First-principles data

When P substituting for Si at the tetragonal WSi₂(110)/Ti-terminated TiN(111) coincidence interface (one impurity atom per 0.71 nm², near-coincidence match of 4:9 surface cells, in-plane rotation 0.2°, misfit accommodated by straining TiN 1.2% and 0.4%) is calculated with RPBE (remark: not checked against measurements; an idealized interface, with no sites tried inside the TiN), the segregation energy at the most stable site, relative to a substitutional site in bulk WSi₂ (negative = favorable segregation) is -0.76 eV.
We ran r2SCAN meta-GGA on interstitial O in amorphous In-Ga-Zn oxide (In:Ga:Zn = 4:1:1) (charge -2, as an oxide ion, with O bonded to Ga at 1.82 Å, Zn at 1.98 Å, In at 2.12 Å) (remark: a learned potential made the glass) and found that its highest harmonic LVM wavenumber of the defect in a rigid host is 642 cm^-1 and its net charge on that O (Bader partitioning) is -1.30 e.
We ran scalar-relativistic r2SCAN on an isolated neutral F–Xe atom pair (lowest-energy state found, classical scattering from the repulsive branch, as a function of c.m. collision energy) (remark: not checked against measurements) and found that its momentum-transfer cross section at 100 eV is 3.31 Å², its momentum-transfer cross section at 300 eV is 2.03 Å², its momentum-transfer cross section at 1000 eV is 0.992 Å² and its momentum-transfer cross section at 3000 eV is 0.460 Å².
When CH₃CH₂CHC(ads) → CH₃CHCHC(ads) + H(ads) on Si-terminated CoSi₂(111) is calculated with harmonic transition-state theory on optB88-vdW//rev-vdW-DF2 (remark: the same calculation in rev-vdW-DF2 missed its lab check on barriers), the 200 °C forward rate constant, log10(k/s⁻¹) is 3.1, the 300 °C forward rate constant, log10(k/s⁻¹) is 4.8, the 400 °C forward rate constant, log10(k/s⁻¹) is 5.9 and the 300 °C reverse rate constant per site at unit coverages, log10(k/s⁻¹) is 5.6.
When a surface Ga atom (bonded to 4 O, and to O of the adsorbate; 1.9 Å below the adsorbate-free surface's top heavy atom) beside intact adsorbed Si(OEt)4 on bare a-InGaZnO₄ (θ = 0.86 nm⁻²) is calculated with r2SCAN ΔSCF on r2SCAN+rVV10 geometries (remark: its lab check passed, but had no case like this; one small patch, and a learned potential made the glass; at best metastable, as a reacted form is lower), the binding energy offset of the gallium 2p3/2 photoemission peak from the substrate's own peak is 0.27 eV, the initial-state contribution to the Ga 2p3/2 core-level shift relative to the substrate peak is 0.03 eV and the final-state contribution to the Ga 2p3/2 core-level shift relative to the substrate peak is 0.24 eV.
We ran r2SCAN meta-GGA on CaCu₂P₂ (space group I4/mmm) (at the r2SCAN equilibrium geometry) and found that its Fermi velocity averaged over the Fermi surface is 5.07 ×10⁵ m/s.
When Y at the Al position (Y_Al) in zinc-blende AlP (uncharged defects, concentration 1×10^20 cm^-3) is calculated with r2SCAN + T-matrix and Boltzmann transport (remark: this method missed its lab check), the average defect scattering rate of 1 THz phonons from the force-constant difference alone is 0.39 ns⁻¹, the average defect scattering rate of 1.5 THz phonons from the force-constant difference alone is 2.6 ns⁻¹, the average defect scattering rate of 2 THz phonons from the force-constant difference alone is 16 ns⁻¹, the average defect scattering rate of 3 THz phonons from the force-constant difference alone is 230 ns⁻¹, the average defect scattering rate of 4 THz phonons from the force-constant difference alone is 110 ns⁻¹ and the average defect scattering rate of 6 THz phonons from the force-constant difference alone is 50 ns⁻¹.
We ran r2SCAN+rVV10 on trimethyl(pyrrolidino)silane adsorbed on Si(100)-(2×1), with one H on each dimer atom (molecular adsorbate, areal density 0.85 nm⁻²) and found that its adsorption-induced deformation energy of the surface is 0.01 eV, its energy cost of distorting the adsorbate from its free geometry to its adsorbed geometry is 0.01 eV, its interaction energy between the distorted adsorbate and distorted surface is -0.51 eV and its Ec^nl contribution to E_ads is -0.39 eV.